Task: estimate the PET-OMat-S+D3(BJ) (machine-learned potential) result for ordered Cs$_{0.25}$Rb$_{0.75}$Br$_{2}$ (space group Cm, #8).
Answer: transverse elastic wave velocity in the polycrystal 0.957 km/s and elastic Debye temperature θ$_{D}$ 92.28 K

Task: estimate the PET-MAD-S 1.6 (machine-learned potential) result for InZn$_{2}$LiO$_{4}$ (space group I$\bar{4}$2m, #121).
Answer: wavenumber of the lowest-lying optical phonon at the Brillouin zone centre (negative if imaginary) 127.3 cm^-1, average lattice thermal conductivity at room temperature 14.90 W/mK, basal-plane (⊥ c) lattice thermal conductivity at room temperature 15.01 W/mK, phonon thermal conductivity along the c-axis at room temperature 14.69 W/mK and directionally averaged lattice thermal conductivity at room temperature without isotope scattering 15.30 W/mK